Computed values

Q: What does r2SCAN + SOC give for electrons in C8HCsN4O2 (space group P-1) (remark: The electrons are so heavy that they may hop rather than move in bands, which the calculation assumes)?
A: The Seebeck coefficient at 600 K (doping 1e+18 per cm³) is -770 μV/K, the Seebeck coefficient at 600 K (doping 1e+19 per cm³) is -572 μV/K, the Seebeck coefficient at 600 K (doping 1e+20 per cm³) is -374 μV/K and the Seebeck coefficient at 600 K (doping 1e+21 per cm³) is -174 μV/K.

Task: estimate the r2SCAN + SOC result for holes in Ag2P2O5F2 (space group C2/c) (remark: The holes are so heavy that they may hop rather than move in bands, which the calculation assumes).
Answer: Seebeck coefficient at 600 K (doping 1e+18 per cm³) 803 μV/K, Seebeck coefficient at 600 K (doping 1e+19 per cm³) 605 μV/K, Seebeck coefficient at 600 K (doping 1e+20 per cm³) 407 μV/K and Seebeck coefficient at 600 K (doping 1e+21 per cm³) 211 μV/K

Q: What does HSE06 + SOC give for electrons in In2Te3 (space group I41md)?
A: The Seebeck coefficient at 600 K (doping 1e+18 per cm³) is -605 μV/K, the Seebeck coefficient at 600 K (doping 1e+19 per cm³) is -407 μV/K, the Seebeck coefficient at 600 K (doping 1e+20 per cm³) is -219 μV/K and the Seebeck coefficient at 600 K (doping 1e+21 per cm³) is -69 μV/K.

Q: What does r2SCAN + SOC give for holes in CdInPSe (space group R3m) (remark: The undoped crystal's own electrons and holes change the coefficient by 10 μV/K or more up to 10¹⁸ per cm³ at 900 K, and the second set's often at heavier doping and lower temperature too. Those values hang on the gap, and on giving electrons and holes the same relaxation time. r2SCAN usually makes a gap too narrow. HSE06 gives these bands a gap of 1.29 eV)?
A: The Seebeck coefficient at 600 K (doping 1e+18 per cm³) is 609 μV/K, the Seebeck coefficient at 600 K (doping 1e+19 per cm³) is 413 μV/K, the Seebeck coefficient at 600 K (doping 1e+20 per cm³) is 232 μV/K and the Seebeck coefficient at 600 K (doping 1e+21 per cm³) is 98 μV/K.

Task: estimate the r2SCAN + SOC result for hole carriers in hexagonal potassium tetrasilicate (space group P6_3/m).
Answer: Seebeck coefficient at 600 K (doping 1e+18 per cm³) 767 μV/K, Seebeck coefficient at 600 K (doping 1e+19 per cm³) 568 μV/K, Seebeck coefficient at 600 K (doping 1e+20 per cm³) 370 μV/K and Seebeck coefficient at 600 K (doping 1e+21 per cm³) 176 μV/K

Task: estimate the r2SCAN + SOC result for n-type carriers in tetragonal TiSr2O3F2 (space group P4/nmm).
Answer: Seebeck coefficient at 600 K (doping 1e+18 per cm³) -612 μV/K, Seebeck coefficient at 600 K (doping 1e+19 per cm³) -414 μV/K, Seebeck coefficient at 600 K (doping 1e+20 per cm³) -216 μV/K and Seebeck coefficient at 600 K (doping 1e+21 per cm³) -47 μV/K

Q: What does HSE06 + SOC give for n-type carriers in rhombohedral IrSc3O6 (space group R-3)?
A: The Seebeck coefficient at 600 K (doping 1e+18 per cm³) is -798 μV/K, the Seebeck coefficient at 600 K (doping 1e+19 per cm³) is -599 μV/K, the Seebeck coefficient at 600 K (doping 1e+20 per cm³) is -401 μV/K and the Seebeck coefficient at 600 K (doping 1e+21 per cm³) is -201 μV/K.

Q: What does r2SCAN + SOC give for n-type carriers in α-beryllium hydride (space group Ibam)?
A: The Seebeck coefficient at 600 K (doping 1e+18 per cm³) is -557 μV/K, the Seebeck coefficient at 600 K (doping 1e+19 per cm³) is -360 μV/K, the Seebeck coefficient at 600 K (doping 1e+20 per cm³) is -177 μV/K and the Seebeck coefficient at 600 K (doping 1e+21 per cm³) is -83 μV/K.

Task: estimate the HSE06 + SOC result for holes in BaTiGe2O7 (space group C2).
Answer: Seebeck coefficient at 600 K (doping 1e+18 per cm³) 742 μV/K, Seebeck coefficient at 600 K (doping 1e+19 per cm³) 544 μV/K, Seebeck coefficient at 600 K (doping 1e+20 per cm³) 348 μV/K and Seebeck coefficient at 600 K (doping 1e+21 per cm³) 171 μV/K

Task: estimate the r2SCAN + SOC result for hole carriers in monoclinic BaTiAs2O8 (space group C2/m).
Answer: Seebeck coefficient at 600 K (doping 1e+18 per cm³) 772 μV/K, Seebeck coefficient at 600 K (doping 1e+19 per cm³) 573 μV/K, Seebeck coefficient at 600 K (doping 1e+20 per cm³) 375 μV/K and Seebeck coefficient at 600 K (doping 1e+21 per cm³) 179 μV/K

Task: estimate the r2SCAN + SOC result for hole carriers in orthorhombic lithium thiogallate.
Answer: Seebeck coefficient at 600 K (doping 1e+18 per cm³) 664 μV/K, Seebeck coefficient at 600 K (doping 1e+19 per cm³) 467 μV/K, Seebeck coefficient at 600 K (doping 1e+20 per cm³) 277 μV/K and Seebeck coefficient at 600 K (doping 1e+21 per cm³) 121 μV/K

Q: What does r2SCAN + SOC give for holes in KYSiS4 (space group P21)?
A: The Seebeck coefficient at 600 K (doping 1e+18 per cm³) is 735 μV/K, the Seebeck coefficient at 600 K (doping 1e+19 per cm³) is 536 μV/K, the Seebeck coefficient at 600 K (doping 1e+20 per cm³) is 339 μV/K and the Seebeck coefficient at 600 K (doping 1e+21 per cm³) is 148 μV/K.

Task: estimate the HSE06 + SOC result for electrons in alpha-TiNI (space group Pmmn).
Answer: Seebeck coefficient at 600 K (doping 1e+18 per cm³) -390 μV/K, Seebeck coefficient at 600 K (doping 1e+19 per cm³) -315 μV/K and Seebeck coefficient at 600 K (doping 1e+20 per cm³) -124 μV/K

Q: What does HSE06 + SOC give for holes in Mg2SnGeP4 (space group I-4)?
A: The Seebeck coefficient at 600 K (doping 1e+18 per cm³) is 641 μV/K, the Seebeck coefficient at 600 K (doping 1e+19 per cm³) is 445 μV/K, the Seebeck coefficient at 600 K (doping 1e+20 per cm³) is 261 μV/K and the Seebeck coefficient at 600 K (doping 1e+21 per cm³) is 113 μV/K.

Task: estimate the r2SCAN + SOC result for n-type carriers in monoclinic ZnCu2SiTeSe3 (space group Cm) (remark: The undoped crystal's own electrons and holes change the coefficient by 10 μV/K or more up to 10¹⁸ per cm³ at 900 K, and the second set's often at heavier doping and lower temperature too. Those values hang on the gap, and on giving electrons and holes the same relaxation time. r2SCAN usually makes a gap too narrow. HSE06 gives these bands a gap of 1.27 eV).
Answer: Seebeck coefficient at 600 K (doping 1e+18 per cm³) -398 μV/K, Seebeck coefficient at 600 K (doping 1e+19 per cm³) -225 μV/K and Seebeck coefficient at 600 K (doping 1e+20 per cm³) -102 μV/K

Q: What does r2SCAN + SOC give for holes in Ge5SeS4 (space group C2/m) (remark: The undoped crystal's own electrons and holes change the coefficient by 10 μV/K or more up to 10¹⁸ per cm³ at 300 K, up to 10¹⁹ at 600 K and up to 10¹⁹ at 900 K, and the second set's often at heavier doping and lower temperature too. Those values hang on the gap, and on giving electrons and holes the same relaxation time. r2SCAN usually makes a gap too narrow. HSE06 gives these bands a gap of 0.14 eV)?
A: The Seebeck coefficient at 600 K (doping 1e+18 per cm³) is 52 μV/K, the Seebeck coefficient at 600 K (doping 1e+19 per cm³) is 105 μV/K and the Seebeck coefficient at 600 K (doping 1e+20 per cm³) is 78 μV/K.

Task: estimate the r2SCAN + SOC result for n-type carriers in orthorhombic ordered Mg0.5Zn0.5S (space group Pmn2_1).
Answer: Seebeck coefficient at 600 K (doping 1e+18 per cm³) -406 μV/K, Seebeck coefficient at 600 K (doping 1e+19 per cm³) -215 μV/K and Seebeck coefficient at 600 K (doping 1e+20 per cm³) -72 μV/K

Q: What does HSE06 + SOC give for electrons in C4H6N11NaO2 (space group C2/c)?
A: The Seebeck coefficient at 600 K (doping 1e+18 per cm³) is -749 μV/K, the Seebeck coefficient at 600 K (doping 1e+19 per cm³) is -550 μV/K, the Seebeck coefficient at 600 K (doping 1e+20 per cm³) is -352 μV/K and the Seebeck coefficient at 600 K (doping 1e+21 per cm³) is -152 μV/K.

Task: estimate the r2SCAN + SOC result for n-type carriers in MgAgAs-type SnAuSc (remark: The undoped crystal's own electrons and holes change the coefficient by 10 μV/K or more up to 10¹⁹ per cm³ at 300 K, up to 10²⁰ at 600 K and up to 10²⁰ at 900 K, and the second set's often at heavier doping and lower temperature too. Those values hang on the gap, and on giving electrons and holes the same relaxation time. r2SCAN usually makes a gap too narrow. HSE06 gives these bands a gap of 0.17 eV).
Answer: Seebeck coefficient at 600 K (doping 1e+18 per cm³) -29 μV/K, Seebeck coefficient at 600 K (doping 1e+19 per cm³) -56 μV/K, Seebeck coefficient at 600 K (doping 1e+20 per cm³) -182 μV/K and Seebeck coefficient at 600 K (doping 1e+21 per cm³) -86 μV/K

Q: What does r2SCAN + SOC give for hole carriers in monoclinic V3LaO9 (space group P2_1/m) (remark: The holes are so heavy that they may hop rather than move in bands, which the calculation assumes)?
A: The Seebeck coefficient at 600 K (doping 1e+18 per cm³) is 800 μV/K, the Seebeck coefficient at 600 K (doping 1e+19 per cm³) is 602 μV/K, the Seebeck coefficient at 600 K (doping 1e+20 per cm³) is 403 μV/K and the Seebeck coefficient at 600 K (doping 1e+21 per cm³) is 202 μV/K.

Task: estimate the r2SCAN + SOC result for hole carriers in zircon-type samarium arsenate.
Answer: Seebeck coefficient at 600 K (doping 1e+18 per cm³) 846 μV/K, Seebeck coefficient at 600 K (doping 1e+19 per cm³) 647 μV/K, Seebeck coefficient at 600 K (doping 1e+20 per cm³) 449 μV/K and Seebeck coefficient at 600 K (doping 1e+21 per cm³) 252 μV/K

Task: estimate the r2SCAN + SOC result for hole carriers in tetragonal GaAg2BSe4 (space group I-4).
Answer: Seebeck coefficient at 600 K (doping 1e+18 per cm³) 732 μV/K, Seebeck coefficient at 600 K (doping 1e+19 per cm³) 534 μV/K, Seebeck coefficient at 600 K (doping 1e+20 per cm³) 339 μV/K and Seebeck coefficient at 600 K (doping 1e+21 per cm³) 158 μV/K

Task: estimate the HSE06 + SOC result for n-type carriers in monoclinic IrSb2 (space group P2_1/c).
Answer: Seebeck coefficient at 600 K (doping 1e+18 per cm³) -687 μV/K, Seebeck coefficient at 600 K (doping 1e+19 per cm³) -503 μV/K, Seebeck coefficient at 600 K (doping 1e+20 per cm³) -306 μV/K and Seebeck coefficient at 600 K (doping 1e+21 per cm³) -122 μV/K

Task: estimate the r2SCAN + SOC result for n-type carriers in alpha-rhombohedral boron.
Answer: Seebeck coefficient at 600 K (doping 1e+18 per cm³) -739 μV/K, Seebeck coefficient at 600 K (doping 1e+19 per cm³) -541 μV/K, Seebeck coefficient at 600 K (doping 1e+20 per cm³) -344 μV/K and Seebeck coefficient at 600 K (doping 1e+21 per cm³) -161 μV/K